Computed values

At the HSE06 level, interstitial N in a stack of monoclinic HfO2(010) between Mo(110) electrodes with 5.6 more O per nm² (at a distance of 10.3 Å from the surface atomic plane of the electrode at interface 2, within monoclinic HfO2, areal concentration 9.4×10¹³ cm⁻²) (remark: one site in one model) shows a q at EF of the electrode of -1 e, an electron transfer to the electrode from the defect (QTAIM/Bader), number of electrons of -0.39, a minimum bond length at the N atom (N–O bond) of 1.490 Å and a Q_Bader(N) of -0.95 e.